DFT results

Task: estimate the PBE+D3(BJ) result for In2GaAlO6 (R3).
Answer: electron effective mass 0.24 electron masses

Task: estimate the LDA result for SnGeS2Se2 (C2).
Answer: calculated band gap 1.4 eV

Task: estimate the PBE result for Ni2AlIn5 (P2/m).
Answer: mean distance from Al to its 3 nearest neighbours 3.113 Å and mean distance from In to its 3 nearest neighbours 2.749 Å

Task: estimate the AM05 result for the (110) Zr2CN surface (P4/mmm) (4.7 Å film).
Answer: work function 2.5 eV

Task: estimate the LDA result for In substituting for Sn in a sheet of SnTiSe4 (25% In).
Answer: density of states within about 0.4 eV of the Fermi level 0.352 states/eV per atom

Q: What does MACE-MPA-0 (machine-learned potential) give for Pt2Ag2MgPb (Imm2)?
A: The volume is 20 Å³ per atom.

Task: estimate the PET-OMat-S (machine-learned potential) result for a neutral Cr vacancy in Mo3CrN4 (P-3m1) (32-atom cell, from the pure elements).
Answer: formation energy -0.2 eV

Q: What does PBE+D3(BJ) give for a 2D form of Sn2S3Se (Pmc21) (2 layers) (remark: doubtful)?
A: The ionization energy is 6.4 eV.